C49 titanium disilicide, (001)-oriented surface, 7.1 Å thick layer | r²SCAN+rVV10 | electron work function: 4.58 eV [expt.: TiSi2 (Fddd): work function 3.95 eV]